Simulation summary

Within HSE, F on O's site next to Y on Hf's site in HfO2 (Pca21) (charge +1, spin 1/2, on the O site with 3 Hf at a mean 2.10 Å, about C1 symmetry, nucleus: Hf with 7 O at 2.03 to 2.28 Å, 4.54 Å from the atom with the most spin) (remark: the electron may be partly the host's own; the isotropic part lacks core polarization) is found to have a smallest-magnitude principal value of the ¹⁷⁷Hf hyperfine tensor of 0.69 MHz, an intermediate-magnitude principal value of the ¹⁷⁷Hf hyperfine tensor of 0.86 MHz and a principal component of A(¹⁷⁷Hf) with the largest absolute value of 6.89 MHz.